Calculated properties

| Crystal | Space group | System | Theory | Remark | Result |
|---|---|---|---|---|---|
| Ga<sub>2</sub>O<sub>3</sub> with an amorphous structure | - | O atom (bonded to 3 Ga; 2.75 Å from the defect) at interstitial H (charge +1; as a hydroxyl; nearest metals Ga at 2.4 Å, Ga at 2.5 Å, Ga at 3.0 Å, Ga at 3.3 Å and Ga at 3.4 Å) | LAK on r2SCAN geometries | such values missed their lab check; a learned potential made the glass; the sign means little, as η is near 1 | C_Q (e²qQ/h) of ¹⁷O -4.69 MHz |
| surface reaction Ti(CH<sub>3</sub>)Cl<sub>3</sub>* → Ti(CH<sub>2</sub>)Cl<sub>3</sub>* + H* on the Al-terminated γ-TiAl(110) surface | - | - | rev-vdW-DF2 | - | r(C···H) of the scissile bond in the transition structure 1.78 angstrom; absolute value of the transition-state imaginary frequency, frozen slab 1080 cm^-1; Bader charge on the adsorbate in the transition state (net) -2.39 e; ZPE(TS) − ZPE(reactant state) -0.18 eV |
| LaF<sub>3</sub> bulk | P-3c1 | etch reaction LaF3(s) + CO(g) → LaF3(CO)(g) | rev-vdW-DF2//r2SCAN+rVV10 | only r2SCAN+rVV10 has a lab check's verdict | net reaction energy per atom removed 3.61 eV |
| non-crystalline In–Ga–Zn oxide with [In]:[Ga]:[Zn] = 3:1:1 | - | O atom (of a hydroxyl; neighbours Zn at 1.99 Å (which has 4 O), In at 2.13 Å (5 O), Zn at 2.41 Å (5 O); H at 1.000 Å; 1.0 Å from the defect) at interstitial H (charge +1; as a hydroxyl; nearest metals Zn at 2.4 Å, Zn at 2.4 Å, In at 2.6 Å, Zn at 2.8 Å and Zn at 2.9 Å) | LAK ΔSCF on r2SCAN geometries | a learned potential made the glass; without the cell's charged background, about 0.2 eV higher per unit of positive charge | ΔE<sub>B</sub>(O 1s) with respect to the pristine-film O average 1.44 eV |
| TaCl<sub>2</sub>_ads → TaCl_ads + Cl_ads on silicon-terminated TaSi<sub>2</sub>(10-12) | - | - | harmonic transition-state theory on optB88-vdW//rev-vdW-DF2 | the same calculation in rev-vdW-DF2 missed its lab check on barriers | log10(k<sub>1</sub>/s⁻¹), forward step, T = 200 °C 10.4; log10(k<sub>1</sub>/s⁻¹), forward step, T = 300 °C 10.8; log10(k<sub>1</sub>/s⁻¹), forward step, T = 400 °C 11.1; log10 k<sub>b</sub> (s⁻¹ per site, unit coverages) at 300 °C 10.1 |
| Si2N2O | Cmc21 | O on N's site, charge -2, spin 1/2, about C1 symmetry, nucleus: Si with 2 O at 1.71 to 1.75 Å and 2 N at 1.75 to 1.81 Å, 2.83 Å from the atom with the most spin | DD-PBE0 on HSE06 geometries | this charge is never the stable one; the isotropic part lacks core polarization | isotropic HFCC of ²⁹Si -327 MHz; silicon-29 dipolar hyperfine coupling constant (A∥ − A<sub>iso</sub>)/2 -20.2 MHz |
| amorphous In-Ga-Zn oxide (In:Ga:Zn = 1:1:2) | - | O atom (bonded to 1 In and 3 Zn at 1.95 to 2.11 Å), defect-free, quenched sample 4 | LAK on r2SCAN geometries | such values missed their lab check; a learned potential made the glass | C_Q (e²qQ/h) of ¹⁷O -2.71 MHz |
| H/Si(110) (H-capped everywhere but the reacting site) | - | band of the antisymmetric Ge-H stretch of GeH3 bonded to Ge (one mode per cell) at the reacting site before the step GeH3* → GeH* + H2(g) (at two bonded surface atoms (Ge-GeH3 and Ge-H)), 1.3 nm² cell | DFT (PBEsol) | not checked against measurements; rough, from few k-points | per-cell infrared absorption intensity summed over x and y in the surface plane 170 km/mol |